compound & symmetry & theory & result \\
\hline
HfMnSi & P-62m & r²SCAN & unscreened intraband plasma energy 2.18 eV; smallest principal value of unscreened ħω_p 1.56 eV; energy of the lowest plasmon mode 18.65 eV; solar absorptance of an opaque sample 47 %; visible transmittance T_vis at a film thickness of 10 nm 24 %; width of the energy range where the principal components of Re ε differ in sign 0.00 eV \\
La3Zn8Ga3 & C2/m & r²SCAN & unscreened intraband plasma energy 3.34 eV; smallest principal value of unscreened ħω_p 2.62 eV; energy of the lowest plasmon mode 13.06 eV; negative of the ratio of the real to the imaginary part of the permittivity at 633 nm 0.31; solar absorptance of an opaque sample 36 %; visible transmittance T_vis at a film thickness of 10 nm 19 % \\
Pd3Au2Sn2 & R-3m & r²SCAN & unscreened intraband plasma energy 6.49 eV; smallest principal value of unscreened ħω_p 5.24 eV; energy of the lowest plasmon mode 11.84 eV; negative of the ratio of the real to the imaginary part of the permittivity at 633 nm 0.22; solar absorptance of an opaque sample 33 %; visible transmittance T_vis at a film thickness of 10 nm 29 % \\
BaC8 & P6/mmm, hexagonal & r²SCAN & unscreened intraband plasma energy 4.71 eV; smallest principal value of unscreened ħω_p 1.61 eV; energy of the lowest plasmon mode 3.24 eV; width of the transparent region above the plasmon frequency 0.39 eV; negative of the ratio of the real to the imaginary part of the permittivity at 633 nm 1.7; solar absorptance of an opaque sample 38 % \\